{"compound": "free-standing (011) slab of polar orthorhombic (Pca21) ZrO₂ with 8 cation layers", "system": "polar direction c, strained +1.5% along both in-plane directions, no surface passivation, sides designated by the polarization of the bulk-truncated slab", "method": "r2SCAN+rVV10", "remark": "not checked against measurements; the film left that phase as it relaxed, and what it became depends on the search", "average nearest-neighbour bond length in cation plane 1 starting from the polarisation's positive face [Å]": 2.122, "average nearest-neighbour bond length in cation plane 2 starting from the polarisation's positive face [Å]": 2.146, "average nearest-neighbour bond length in cation plane 3 starting from the polarisation's positive face [Å]": 2.124, "average nearest-neighbour bond length in cation plane 4 starting from the polarisation's positive face [Å]": 2.132, "average nearest-neighbour bond length in cation plane 5 starting from the polarisation's positive face [Å]": 2.131, "average nearest-neighbour bond length in cation plane 6 starting from the polarisation's positive face [Å]": 2.124}
{"compound": "unsupported 5-cation-layer HfO₂ (101) slab cleaved from the tetragonal P42/nmc phase", "system": "Miller indices referred to a 3.6 × 3.6 × 5.2 Å cell, 4 HF adsorbed per 45 Å² surface cell on each side", "method": "r2SCAN+rVV10", "remark": "not checked against measurements; it may have no barrier to the lower form; sensitive to the arrangement of H; only metastable", "average bond distance in metal layer 1 counting from the face with the higher vacuum energy [Å]": 2.087, "average bond distance in metal layer 2 counting from the face with the higher vacuum energy [Å]": 2.125, "average bond distance in metal layer 3 counting from the face with the higher vacuum energy [Å]": 2.137, "average bond distance in metal layer 4 counting from the face with the higher vacuum energy [Å]": 2.122, "average bond distance in metal layer 5 counting from the face with the higher vacuum energy [Å]": 2.087}
{"compound": "free-standing (001) slab of polar orthorhombic (Pca21) Hf₀.₅Zr₀.₅O₂ with 4 cation layers", "system": "pristine surfaces, after in-plane lattice relaxation, polar axis [001], Hf and Zr occupying alternate planes, areas and face polarity assigned from the unrelaxed cut", "method": "r2SCAN+rVV10", "remark": "not checked against measurements; the film left that phase as it relaxed, and what it became depends on the search", "average nearest-neighbour bond length in cation plane 1 starting from the polarisation's positive face [Å]": 2.066, "average nearest-neighbour bond length in cation plane 2 starting from the polarisation's positive face [Å]": 2.109, "average nearest-neighbour bond length in cation plane 3 starting from the polarisation's positive face [Å]": 2.109, "average nearest-neighbour bond length in cation plane 4 starting from the polarisation's positive face [Å]": 2.066}